Formula; Symmetry; Case; Theory; Remark; Result
cobalt nickel silicide CoNiSi4; #12; -0.75% equibiaxial strain in (001); SevenNet-l3i5 (machine-learned potential); -; "E_strained − E_unstrained 0.668 meV per atom; half-trace of the in-plane stress tensor (compression negative) -1.082 GPa"
barium yttrium copper oxide BaYCu2O5; #123; -1.5% equibiaxial strain in (001); r2SCAN; doubtful; E_strained − E_unstrained 6.733 meV per atom
tetragonal SrSnO3; I4/mcm; +2.25% uniaxial strain along [001], other dimensions held; PBEsol; -; "E_strained − E_unstrained 5.429 meV per atom; uniaxial stress (tension positive) 5.991 GPa"
TiSi2O6; #5; +0.8% equibiaxial strain in (001); rigid-ion Morse (force field); -; "E_strained − E_unstrained 0.390 meV per atom; half-trace of the in-plane stress tensor (compression negative) 0.525 GPa"
hafnium tungsten molybdenum nitride HfWMo2N4; #10; +1% equibiaxial strain in (100); SevenNet-l3i5 (machine-learned potential); -; "E_strained − E_unstrained 3.534 meV per atom; half-trace of the in-plane stress tensor (compression negative) 5.371 GPa"
Mn3S2Se; #119; -2.4% equibiaxial strain in (001); PET-OMat-S (machine-learned potential); not the ground state; "E_strained − E_unstrained 4.240 meV per atom; half-trace of the in-plane stress tensor (compression negative) -1.154 GPa"
ferroelectric orthorhombic ZrO2; -; +2% equibiaxial strain in (001); r2SCAN; doubtful; E_strained − E_unstrained 10.88 meV per atom
Si4Ge3C; #215; ε_[111] = +3%, uniaxial; SevenNet-0 (machine-learned potential); -; "E_strained − E_unstrained 4.633 meV per atom; uniaxial stress (tension positive) 2.717 GPa"
magnesium cadmium hafnium oxide MgCdHf2O6; #146; [0001], [11-20] shear strain component = +2.25%; PBE; -; "E_strained − E_unstrained 0.894 meV per atom; shear stress 0.966 GPa"
barium strontium titanium oxide Ba2SrTi3O9; #6; +1.2% equibiaxial strain in (001); PBEsol; -; "E_strained − E_unstrained 1.999 meV per atom; half-trace of the in-plane stress tensor (compression negative) 2.435 GPa"
VW4Ge3Si7; #8; -1.2% equibiaxial strain in (100); PET-OMat-S (machine-learned potential); -; "E_strained − E_unstrained 5.888 meV per atom; half-trace of the in-plane stress tensor (compression negative) -5.787 GPa"
indium aluminum nitride InAlN2; #26; +1.6% equibiaxial strain in (001); PBE; -; "E_strained − E_unstrained 6.346 meV per atom; half-trace of the in-plane stress tensor (compression negative) 4.849 GPa"